Calculated properties

* thermal atomic layer deposition of rhodium on Rh(211) by sequential exposure to CpRh(CO)2, O2 and H2, doses: 10 Pa for 2 s then 100 Pa for 10 s then 100 Pa for 10 s, with 5 s purges: a mean-field microkinetic model on RPBE//rev-vdW-DF2 (worse than guessing on published processes) (remark: this model missed its lab check; every site acts as a step edge in the model; the precursor already loosens a ligand as it lands; the model has no sink for the precursor's carbon, so any that stays limits growth; saturation is unsure, as dense layers rebuild the surface; self-limited growth; the outcome rests on a by-product's vapour pressure, which is very unsure) net Rh atom uptake per ALD cycle at 400 °C 1.3 atoms/nm²